Simulation summary

We ran DFT-LDA on Sn5Si7 (space group Cm) (at 1.5 GPa) and found that its density of states within about 0.4 eV of the Fermi level is 0.136 states/eV per atom.
We ran DFT (r2SCAN) on Sc₃Sb₂ (space group R3̄m) and found that its density is 4.856 g/cm³, its mean distance to the nearest neighbour is 2.894 Å, its lattice constant a is 6.484 Å, its lattice constant c is 21.33 Å and its mean distance from the Sb site to its first shell of neighbours is 3.063 Å.
When Bi₄TeSO₁₂ (space group C222) is calculated with rMS-RPBEl, the volume is 14.5 Å³ per atom.
When YGaN2 (space group P-4m2) (+1% uniaxial strain along [100], other dimensions held) is calculated with DFT (PBEsol), the energy relative to the unstrained cell is 0.807 meV/atom and the uniaxial stress, positive in tension is 2.190 GPa.
When InPdRuLi (space group F4̄3m) is calculated with MS2, the density of states within about 0.2 eV of the Fermi level is 0.725 states/eV per atom and the mean Fermi velocity is 4.873 10⁵ m/s.
We ran hybrid DFT (HSE06) on ZnCdMg₂O₄ (space group I4̄2m) (+1.6% isotropic strain within the (001) plane) and found that its calculated smallest direct gap is 2.991 eV.
When KAlSiO4 (space group I-4) is calculated with DFT (r2SCAN) (remark: without LO-TO splitting), the top optical phonon is 1030 cm⁻¹.
When Ga₇NAs₆ (space group R3) is calculated with DFT (r2SCAN), the energy of formation is -0.40 eV per atom.